Simulation summary

Within PBEsol+D3, CuSiAsSe [R3m, No. 160] is found to have an electronic density of states near the Fermi level (within about 0.2 eV) of 0.118 states/eV per atom.
RuPdSi [F-43m, No. 216] was studied in SOGGA, where its electronic density of states near the Fermi level (within about 0.2 eV) equals 0.682 states/eV per atom, its average Fermi velocity equals 5.195 10⁵ m/s, its Voigt–Reuss–Hill shear modulus equals 70.06 GPa, its VRH-averaged elastic modulus E equals 190.1 GPa, its elastic modulus C11 equals 398.6 GPa and its elastic modulus C12 equals 131.9 GPa.
Ge2SSe2Te [P3m1] was studied in SCAN+rVV10, where its electronic density of states near the Fermi level (within about 0.2 eV) equals 0.435 states/eV per atom.
Within HSE12s+SOC, BaPdZn2 [R-3m, No. 166] (+3.6% (0001) biaxial strain) is found to have an electronic density of states near the Fermi level (within about 0.2 eV) of 0.489 states/eV per atom, an average Fermi velocity of 6.047 10⁵ m/s, a strain energy E_s of 23.13 meV/atom and a mean in-plane stress (negative in compression) of 3.998 GPa.
Within DFT-r2SCAN, alpha-TiAu (+0.8% [001] uniaxial strain) is found to have an electronic density of states near the Fermi level (within about 0.2 eV) of 0.500 states/eV per atom, an average Fermi velocity of 4.474 10⁵ m/s, a strain energy E_s of 0.399 meV/atom and a uniaxial stress (+ tensile, − compressive) of 0.934 GPa.
Within WC, BaAl2Sn3 [P6/mmm, No. 191] (fixed BaGa2Sn3 cell) (remark: doubtful) is found to have an electronic density of states near the Fermi level (within about 0.2 eV) of 0.493 states/eV per atom.
Ba3Ca [Fm-3m, No. 225] was studied in AM05, where its electronic density of states near the Fermi level (within about 0.2 eV) equals 1.647 states/eV per atom.
Within r²SCAN+SOC, SrMgAu2Si2 [P-3m1, No. 164] is found to have an electronic density of states near the Fermi level (within about 0.2 eV) of 0.339 states/eV per atom.
Hf2ZrCN2 [P3m1, No. 156] was studied in DFT-r2SCAN, where its electronic density of states near the Fermi level (within about 0.2 eV) equals 0.259 states/eV per atom.
Zr2AuAg [Pmm2, No. 25] was studied in r²SCAN+rVV10, where its electronic density of states near the Fermi level (within about 0.2 eV) equals 0.936 states/eV per atom and its average Fermi velocity equals 3.604 10⁵ m/s.
Ba2Cu3S5 [Cmmm, No. 65] (+2% (001) biaxial strain) was studied in optB86b-vdW, where its electronic density of states near the Fermi level (within about 0.2 eV) equals 0.362 states/eV per atom.
Hf2MnRh [P4/mmm] was studied in DFT (LDA), where its electronic density of states near the Fermi level (within about 0.2 eV) equals 0.326 states/eV per atom and its average Fermi velocity equals 3.792 10⁵ m/s.
Within vdW-DF, MgAgAl4 [C2/m, No. 12] (+2.4% (001) biaxial strain) is found to have an electronic density of states near the Fermi level (within about 0.2 eV) of 0.385 states/eV per atom, a strain energy E_s of 3.409 meV/atom and a mean in-plane stress (negative in compression) of 0.724 GPa.
Within optPBE-vdW, Ti2AlSiGe [Imm2, No. 44] is found to have an electronic density of states near the Fermi level (within about 0.2 eV) of 0.577 states/eV per atom.
Within DFT-HSE06, Y2PdTe [R3m, No. 160] is found to have an electronic density of states near the Fermi level (within about 0.2 eV) of 0.293 states/eV per atom and an average Fermi velocity of 4.480 10⁵ m/s.
Rh5Ni [P4/mmm] (-2% uniaxial strain along [001]) was studied in r²SCAN-L, where its electronic density of states near the Fermi level (within about 0.2 eV) equals 1.457 states/eV per atom, its strain energy E_s equals 3.836 meV/atom and its uniaxial stress (+ tensile, − compressive) equals -4.736 GPa.